DFT results

Crystal  Space group  Case  Method  Remark  Calculated band gap E<sub>g</sub> [eV]
FeBe<sub>3</sub>  #123  -0.8% uniaxial deformation along [110]  PBEsol+DMFT  not the ground state  0.0
CsScS<sub>2</sub>  #194  -  DFT-r2SCAN  -  2.1
Cu2ZnSnSeTe3  Cm  +3% biaxial strain in the (001) plane  HSEsol  doubtful  0.4
HgZn4S5  I-4  +1.6% biaxial strain in the (001) plane, other dimensions held  HLE17  -  2.3
MoSbBi  #139  -  HSE06+D3(BJ)  -  0.0
BaCdIn3  I-4m2  +2% uniaxial strain along [100]  DFT-HSE06  -  0.0
In3Te4  R-3m  -  DFT (LDA)  -  0.0
BaSrAuSb  #216  -  DFT (LDA)  -  0.5